[hybrid DFT (HSE06)] BaSF6 (space group C2, No. 5): ε_inf = 2.34, refractive index = 1.53, double refraction = 0.104, sub-bandgap reflectance = 0.044, electronic part of the polarisability (α_el) = 8.92 Å³ per formula unit